Simulation summary

compound; functional; band offset VBM(BiVO4) − VBM(SnS2) [eV]; band offset CBM(BiVO4) − CBM(SnS2) [eV]
monoclinic bismuth vanadate (110)/trigonal tin disulfide (0001) heterostructure; r2SCAN+rVV10 with HSE06 band edges; 0.73; 1.59